When the v<sub>O</sub> (q = 0) defect in CaLa<sub>4</sub>Si<sub>3</sub>O<sub>13</sub> (P6<sub>3</sub>) (O-rich conditions) is calculated with r2SCAN, the formation energy E<sub>f</sub> is 6.1 eV. We ran r2SCAN on a neutral O vacancy in Nb2O3 (C2/c) (O-rich) and found that its formation energy E<sub>f</sub> is 5.4 eV.